Computed values

DFT (r2SCAN) gives ScPt6Ag intermetallic (space group No. 123) a density of states N(E) averaged over approximately E_F ± 0.2 eV of 0.905 states/eV per atom.
N12-SX gives BaAu intermetallic (space group No. 221) a density of states N(E) averaged over approximately E_F ± 0.2 eV of 0.632 states/eV per atom and an average electron speed at the Fermi level of 7.980 10⁵ m/s.
DFT (r2SCAN) gives CoAl6Ge2 (cobalt aluminum germanide) (space group No. 174) (-1.5% uniaxial deformation along [11-20]) a density of states N(E) averaged over approximately E_F ± 0.2 eV of 0.284 states/eV per atom, an elastic strain energy of 0.971 meV per atom and an applied uniaxial stress (σ > 0 for tension) of -1.348 GPa.
DFT (r2SCAN) gives TaV2 intermetallic (space group No. 227) (fixed TaMo2 cell) a density of states N(E) averaged over approximately E_F ± 0.2 eV of 1.976 states/eV per atom.